ordered Sn0.25Si0.25Ge0.5 [P3m1], In_{Sn} center, 1 of 9 replaced by PBE → ΔE_sub 0.19 eV
rock-salt NaF [Fm-3m], Cl substituting for F, 1 in 16 by PBE (remark: doubtful: it includes the strain energy of another functional's geometry) → ΔE_sub 2.44 eV
O4 Pt1 Rh1 [Cmmm], Fe_{Pt} center, 1 of 4 replaced by LDA (remark: doubtful: it includes the strain energy of another functional's geometry) → ΔE_sub -2.48 eV
FeVO4-II, Sn_{V} center, 1 of 6 replaced by PBE (remark: not the ground state; doubtful) → ΔE_sub 4.68 eV
alpha-Al2O3, Ga_{Al} center, 1 of 16 replaced by LDA (remark: doubtful: it includes the strain energy of another functional's geometry) → ΔE_sub 3.30 eV
Mo1 S1 Se3 Ti1 [P3m1], Sb_{Se} center (site 1 of 3), 1 of 12 replaced by PET-OMAD-S (machine-learned potential) (remark: doubtful: it includes the strain energy of another functional's geometry) → ΔE_sub 1.51 eV
Mg2 Si1 [Fm-3m], Cu_{Mg} center, 1 of 32 replaced by r2SCAN+rVV10 (remark: doubtful) → ΔE_sub 1.23 eV
2H-MoS2, W_{Mo} center, doped at 1 in 8, biaxially strained by +0.75% in the (0001) plane by PET-OMat-S+D3(BJ) (machine-learned potential) → ΔE_sub 0.18 eV